Formula  Space group  System  Functional  Remark  Result
β-Ga2O3  C2/m  Li on Ga's site next to Ti on Ga's site, charge +2, spin 3/2, on the Ga site with 4 O at a mean 1.84 Å and the Ga site with 6 O at a mean 2.00 Å, about Cs symmetry  r2SCAN on HSE06 geometries  the ground state is unsure  N↑ − N↓ summed over all Ga atoms -0.06 electrons; N↑ − N↓ summed over all Li atoms -0.01 electrons; N↑ − N↓ summed over all O atoms 3.07 electrons; N↑ − N↓ summed over all Ti atoms 0.00 electrons
wurtzite GaN  P63mc  Mn on Ga's site next to S on N's site, charge +1, spin 2, about Cs symmetry  PBEsol on HSE06 geometries  -  N↑ − N↓ summed over all Ga atoms 0.15 electrons; N↑ − N↓ summed over all Mn atoms 3.48 electrons; N↑ − N↓ summed over all N atoms 0.28 electrons; N↑ − N↓ summed over all S atoms 0.09 electrons